Simulation summary

the learned potential PET-MAD, at its own relaxed structure and not DFT's gives Th2OsCl2 (space group P-3m1) a volume after relaxation with a machine-learning potential only of 29.72 Å^3/atom, a formation energy from geometry optimization with a machine learning interatomic potential alone of -1.561 eV/atom and a MLIP E_hull (MLIP-relaxed structure) of -123 meV atom⁻¹. r2SCAN+rVV10 predicts that RbYSc2Se5 (space group P21/m) has a calculated energy band gap of 1.39 eV. r2SCAN+U predicts that RbAgTiF7 (space group #4) has a ΔEf of -2.88 eV/atom. HSE06 hybrid DFT gives Cu2CoGeS4 (copper cobalt germanium sulfide) (space group #121) a calculated energy band gap of 1.89 eV. r2SCAN+rVV10 gives YThAsTe2 (space group #160) a net magnetic moment μ of 0.00 μB/atom. r2SCANh gives K2LiLuP2 (space group #115) a ΔEf of -0.97 eV/atom. r2SCAN+rVV10 gives GeSbO3Br (space group #160) a net magnetic moment μ of 0.00 μB/atom. r2SCAN meta-GGA predicts that LiCaIr (space group Pnma) has a theoretical density of 7.02 g cm⁻³, a cohesive energy of 3.68 eV/atom and a density of states at the Fermi energy of 0.18 per eV per atom. AFQMC on cohesion (with the RPA's size correction) predicts that Cs2MgH4 (space group I4/mmm) has an AFQMC cohesive energy of 2.13 eV/atom and a correlation share of E_coh of 33 %. HSE06 hybrid DFT predicts that LiBaVO4 (space group #173) has a calculated direct band gap of 5.59 eV. r2SCAN+U+rVV10 predicts that V2OBr2 (space group I4/mmm) has a ΔEf of -1.38 eV/atom. r2SCAN meta-GGA predicts that trigonal lanthanum trifluoride has a net magnetic moment μ of 0.00 μB/atom. r2SCAN meta-GGA predicts that ThAl (space group #63) has a ΔEf of -0.36 eV/atom. r2SCAN meta-GGA predicts that Ac2AuTl (space group #225) (treated as non-magnetic) has a theoretical density of 10.94 g cm⁻³, a cohesive energy of 3.77 eV/atom and a density of states at the Fermi energy of 0.39 per eV per atom. r2SCAN+rVV10 predicts that CsTlBiBr5 (space group #46) has a theoretical density of 5.63 g cm⁻³ and a cohesive energy of 2.83 eV/atom. r2SCAN meta-GGA predicts that LaAgTe2 (space group P-3m1) has a net magnetic moment μ of 0.00 μB/atom. r2SCAN meta-GGA gives YFe3CoB4 (space group #11) a theoretical density of 6.70 g cm⁻³, an energy relative to competing phases of 135 meV atom⁻¹, a cohesive energy of 5.60 eV/atom and a density of states at the Fermi energy of 0.34 per eV per atom. DFT (PBE) predicts that ErPtSn (space group #189) has a K0 of 112 GPa. r2SCAN meta-GGA predicts that K2C2 (dipotassium acetylide) (space group #62) has a calculated derivative of the energy gap with respect to ln V of -0.75 eV, a bandgap shift per unit pressure of 38.3 meV per GPa and a calculated hydrostatic deformation potential of the lowest direct gap (dE_g^dir/dlnV) of -0.76 eV. r2SCAN+rVV10 predicts that Tl2PdSe2 (space group #36) has a net magnetic moment μ of 0.00 μB/atom. r2SCAN meta-GGA gives Mn2Fe2O5 (space group #12) a ΔEf of -1.77 eV/atom. r2SCAN meta-GGA gives Zr2Cu3Al (space group #194) (treated as non-magnetic) a V/N of 15.6 Å^3/atom. DFT (PBEsol) gives Li3NiN (space group Pm-3m) a ΔEf of 0.22 eV/atom. HSE06 hybrid DFT predicts that BiHfO3F (space group P4/nmm) has a ΔEf of -2.65 eV/atom. r2SCAN meta-GGA predicts that EuBi2 (space group #141) has a net magnetic moment μ of 0.00 μB/atom. r2SCAN+U gives Cr3O5 (space group #15) an E_AFM − EFM at the same geometry of 14.5 meV per magnetic atom, a Δ(E_AFM − EFM) per +1% volumetric strain of 0.55 meV per magnetic atom, a relative volume difference between parallel and antiparallel spin alignments (parallel minus antiparallel) of 0.16 % and a ratio of local moment magnitudes in the ferromagnetic state to those in the antiferromagnetic state of 1.02. r2SCAN+D4 predicts that SiNH2Cl6 (space group #1) has a theoretical density of 1.82 g cm⁻³. r2SCAN meta-GGA predicts that Ga3PSe3 (space group #36) has a V/N of 23.5 Å^3/atom. r2SCAN meta-GGA predicts that NaLiGeO3 (space group #9) has a theoretical density of 3.46 g cm⁻³, an energy relative to competing phases of 8 meV atom⁻¹ and a cohesive energy of 4.54 eV/atom. HSE06 hybrid DFT gives BaZnSiS4 (space group #23) a calculated direct band gap of 4.24 eV. HSE06 hybrid DFT predicts that CrO3 (chromium(VI) oxide) (space group #40) has a calculated direct band gap of 3.49 eV. In the lab, it shows an optical gap of 2.0 eV. DFT (PBE) predicts that K2NaCuGe4 (space group #59) has a net magnetic moment μ of 0.00 μB/atom.